Calculated properties

When La2AsTe [R-3m] is calculated with PBEsol, the resistivity ρ at 300 K is 25 micro-ohm cm.
We ran r2SCAN+rVV10 on Br2NNb [P21/m] and found that its calculated band gap Eg is 1.6 eV.
In the lab, HgGa2Se4 (defect chalcopyrite, I-4) shows a density of 6.18 g/cm³. In the lab, HgGa2Se4 (thiogallate, I-4) shows a smallest direct gap of 1.95 eV (300 K, optical). When mercury selenogallate [C2/m] is calculated with HSE06+D3, the calculated smallest direct gap is 0.95 eV, the theoretical density is 6.40 g cm⁻³ and the decomposition energy (negative if stable) is 94 meV/atom.
When thallium trichloride [I4/mmm] is calculated with r2SCAN+rVV10, an upper bound, the polar well depth is 0.0 meV/atom and the ferroelectric switching barrier is 0.0 meV/atom.